Computed values

[PET-OMat-S (machine-learned potential)] Co2AgCu(11-20) surface in R3m, 3.9-Å-thick slab: surface energy per unit area = 1.6 J m-2
[r2SCAN] CaLaYAg(110) surface in P4mm, 10.2-Å-thick slab: surface energy per unit area = 0.7 J m-2
[PBEsol] ZnAs2 in P21/c, (001) surface, 11.7 Å film: surface energy per unit area = 0.6 J m-2
[SCAN+rVV10] LiAlO2(110) surface in I41/amd, 6.9-Å-thick slab (remark: doubtful: it includes the strain energy of another functional's geometry): surface energy per unit area = 2.4 J m-2
[r2SCAN+SOC] Ta3Mo3C4 in P4mm, (110) surface, 4.4 Å film (remark: doubtful: it includes the strain energy of another functional's geometry): surface energy per unit area = 1.8 J m-2
[r2SCAN+rVV10] KHgS(001) surface in C2/m, 7.1-Å-thick slab (remark: doubtful: it includes the strain energy of another functional's geometry): surface energy per unit area = 0.3 J m-2
[PBEsol] Bi3Te2Se2(110) surface in C2/m, 12.5-Å-thick slab: surface energy per unit area = 0.3 J m-2
[HSE06] Ti5AlSn2(100) surface in I4/mcm, 10.5-Å-thick slab (remark: doubtful: it includes the strain energy of another functional's geometry): surface energy per unit area = 1.9 J m-2
[r2SCAN] TaNbSn in I4mm, (100) surface, 8.8 Å film: surface energy per unit area = 2.2 J m-2
[r2SCAN] Au2Sb in P63/mmc, (11-20) surface, 6.2 Å film: surface energy per unit area = 0.8 J m-2
[SevenNet-0 (machine-learned potential)] Rb4KH5 in R-3m, (11-20) surface, 8.3 Å film: surface energy per unit area = 0.3 J m-2
[PBEsol] LaAuAgGe2(100) surface in I-4m2, 4.4-Å-thick slab: surface energy per unit area = 1.1 J m-2
[HSE06] TlCu3Se2 in C2/m, (100) surface, 13.8 Å film: surface energy per unit area = 0.4 J m-2
[r2SCAN] Mn2FeAs(110) surface in F-43m, 8.0-Å-thick slab (remark: doubtful: it includes the strain energy of another functional's geometry): surface energy per unit area = 1.9 J m-2
[r2SCAN] YTiF6(001) surface in Fm-3m, 12.4-Å-thick slab (remark: doubtful: the reference from which the result counts may be unsound): surface energy per unit area = 0.4 J m-2
[HSE06] CoNiCu2(11-20) surface in P3m1, 3.7-Å-thick slab (remark: doubtful: it includes the strain energy of another functional's geometry): surface energy per unit area = 1.5 J m-2
[TM] Y2RhSn in P21/m, (010) surface, 3.9 Å film (remark: doubtful: it includes the strain energy of another functional's geometry): surface energy per unit area = 1.4 J m-2
[r2SCAN] Co4Ga3Al in P4/mmm, (110) surface, 8.0 Å film: surface energy per unit area = 1.8 J m-2
[vdW-DF2] CeGa2(11-20) surface in P6/mmm, 4.2-Å-thick slab (remark: doubtful: it includes the strain energy of another functional's geometry): surface energy per unit area = 0.8 J m-2
[HSEsol] Hf2CSn in R3m, (11-20) surface, 9.9 Å film (remark: doubtful: it includes the strain energy of another functional's geometry): surface energy per unit area = 2.4 J m-2
[PBEsol] YScSb2(10-10) surface in P-3m1, 14.5-Å-thick slab: surface energy per unit area = 0.9 J m-2
[PET-MAD-S 1.6 (machine-learned potential)] BaRuRhP2(100) surface in I-4m2, 4.0-Å-thick slab: surface energy per unit area = 1.3 J m-2
[PET-OMat-S (machine-learned potential)] HP-LaPdSn(10-10) surface, 13.1-Å-thick slab: surface energy per unit area = 0.9 J m-2
[HISS] La2WN4 in Fddd, (010) surface, 10.6 Å film (remark: doubtful: it includes the strain energy of another functional's geometry): surface energy per unit area = 1.4 J m-2